compound & system & theory & Ge-Ge distance (bond to the leaving group) [Å] & magnitude of the imaginary frequency [cm-1] \\
\hline
second transition state in the aqueous cleavage of the Ge-Ge bond of GeH2(OH)-GeH3 (a cluster model of germanium) by OH⁻ & 3 further explicit waters, etchant at 1 mol/L, associative path; at this point: Ge-Ge breaks & B3LYP-D4/C-PCM & 3.223 & 54 \\